According to r²SCAN+rVV10, tetragonal (P42/nmc) Hf0.5Zr0.5O2 with N on 3.12% of the anion sites and compensating vacancies on 1.56% of the O sites (clamped to the polar phase's (111) plane at 0% biaxial strain, in its own lowest orientation, one quasi-random Hf16Zr16O61N2 cell) (remark: this method missed its lab check; linear only in small fields) has a mean static k value at fixed strain of 56.4, an out-of-plane static dielectric constant (constant strain, fourfold axis ~55° from the surface normal) of 64.6, a lowest principal static dielectric constant at constant strain of 19.5, an intermediate principal value of the clamped static dielectric tensor of 64.4 and an ε_max^S (static, largest principal value) of 85.2. At the r²SCAN+rVV10 level, tetragonal (P42/nmc) ZrO2 with Sr on 3.12% of the cation sites, compensating vacancies on 1.56% of the O sites and uncompensated vacancies on 3.12% of the O sites (stress-free, one quasi-random Zr31SrO61 cell) (remark: this method missed its lab check) shows a mean static k value at fixed strain of 47.2, a lowest principal static dielectric constant at constant strain of 21.5, an intermediate principal value of the clamped static dielectric tensor of 57.1 and an ε_max^S (static, largest principal value) of 63.0. According to r²SCAN+rVV10 with PBEsol's Born charges and ε∞, perovskite SrZrO3 with 1 substitutional In_Zr and 1 interstitial H in 8 formula units (most stable configuration found, fully relaxed, P1 symmetry, pseudocubic a ≤ b ≤ c, clamped single-domain values at 0 K) (remark: this method missed its lab check; the cell is polar, so this may be a frozen ferroelectric's response) has an orientationally averaged static dielectric constant of 30.4, a static dielectric tensor component εaa of 27.2, a static permittivity in the b direction of 28.7 and a c-axis static dielectric constant of 35.4. At the DFT (LDA) level, anatase TiO2 co-doped with 1 Pb substituting for Ti and 2 interstitial H per 16 formula units (most stable ordering identified (C2), optimized at zero stress, undistorted anatase axes labeled so that a ≤ b, single-domain state at 0 K and fixed strain) (remark: the same calculation in r2SCAN+rVV10 missed its lab check) shows an orientationally averaged static dielectric constant of 35.3, a static dielectric tensor component εaa of 39.6, a static permittivity in the b direction of 39.6 and a c-axis static dielectric constant of 26.8. According to DFT-PBEsol, Ca-alloyed RP Sr5Ti4O13 (2 Sr → Ca per 2 f.u.) (lowest arrangement found, stress-free, space group Cc, the ideal Ruddlesden-Popper cell's axes a ≤ b, single domain at 0 K and fixed strain) (remark: the same calculation in r2SCAN+rVV10 missed its lab check; a very soft mode makes the permittivity uncertain along one axis; functionals disagree over twofold along one direction; the cell is polar, so this may be a frozen ferroelectric's response) has an orientationally averaged static dielectric constant of 370, a static dielectric tensor component εaa of 530, a static permittivity in the b direction of 530 and a c-axis static dielectric constant of 51.1. According to r²SCAN+rVV10 with PBEsol's Born charges and ε∞, an anatase cell of 16 TiO2 units with 1 Al and 1 V occupying Ti positions (lowest-energy configuration found, zero stress, SG Pm, ideal anatase axes a ≤ b, single-domain, 0 K, strain held fixed) (remark: this method missed its lab check; the cell is polar, so this may be a frozen ferroelectric's response) has an orientationally averaged static dielectric constant of 55.6, a static dielectric tensor component εaa of 88.5, a static permittivity in the b direction of 48.1 and a c-axis static dielectric constant of 30.1. At the DFT-PBEsol level, perovskite BaZrO3 with 1 substitutional In_Zr and 1 interstitial H in 8 formula units (lowest-energy configuration found, zero stress, space group Pm, pseudocubic axes a ≤ b ≤ c, single-domain response at 0 K and constant strain) (remark: the same calculation in r2SCAN+rVV10 missed its lab check) shows an orientationally averaged static dielectric constant of 46.5, a static dielectric tensor component εaa of 43.0, a static permittivity in the b direction of 54.6 and a c-axis static dielectric constant of 41.8. According to r²SCAN+rVV10 with PBEsol's Born charges and ε∞, perovskite PbTiO3 ((110) film at -2% biaxial strain, space group Pm, pseudocubic axes a ≤ b, single domain at 0 K and fixed strain) (remark: this method missed its lab check; the cell is polar, so this may be a frozen ferroelectric's response) has an orientationally averaged static dielectric constant of 139, an out-of-plane ε(0) of 64.8, a static dielectric tensor component εaa of 147, a static permittivity in the b direction of 41.6 and a c-axis static dielectric constant of 229. According to DFT-r2SCAN, polar orthorhombic (Pca21) ZrO2 with Ga on 12.5% of the cation sites and compensating vacancies on 3.12% of the O sites ((111) film at 0% biaxial strain, one quasi-random Zr28Ga4O62 cell) (remark: not checked against measurements; the polar phase is strongly distorted) has a mean static k value at fixed strain of 30.8, a clamped out-of-plane dielectric constant of the film (static) of 35.4, an average high-frequency dielectric constant ε∞ of 4.84, a low-frequency dielectric constant along [100], the long axis, at constant strain of 20.9, a static relative permittivity εr along the b axis at constant strain of 30.3 and a κ along the polar axis c (static, fixed strain) of 41.1. At the DFT-r2SCAN level, Na-substituted m-phase Hf0.5Zr0.5O2 (P21/c) with a Na cation fraction of 6.25% and a compensating O-vacancy fraction of 4.69% (zero pressure, one Hf15Zr15Na2O61 SQS) shows a mean static k value at fixed strain of 18.0, a lowest principal static dielectric constant at constant strain of 15.5, an intermediate principal value of the clamped static dielectric tensor of 18.9 and an ε_max^S (static, largest principal value) of 19.6. According to r²SCAN+rVV10, Pca2₁ HfO2 with 6.25% Lu on cation sites, compensated by vacancies on 1.56% of O sites ((001) growth plane, -2% biaxial strain, disorder represented by a single quasi-random Hf30Lu2O63 supercell) (remark: not checked against measurements) has a mean static k value at fixed strain of 19.4, a clamped out-of-plane dielectric constant of the film (static) of 21.0, an average high-frequency dielectric constant ε∞ of 4.69, a low-frequency dielectric constant along [100], the long axis, at constant strain of 17.2, a static relative permittivity εr along the b axis at constant strain of 20.1 and a κ along the polar axis c (static, fixed strain) of 21.0. According to DFT-HSE06, polar orthorhombic (Pca21) HfO2 with Si on 6.25% of the cation sites and Ti on 6.25% of the cation sites (stress-free, one quasi-random Hf28Si2Ti2O64 cell) (remark: the polar phase is strongly distorted; the cell is held, and may deform if free) has a mean static k value at fixed strain of 32.1, a low-frequency dielectric constant along [100], the long axis, at constant strain of 18.6, a static relative permittivity εr along the b axis at constant strain of 30.1 and a κ along the polar axis c (static, fixed strain) of 47.6.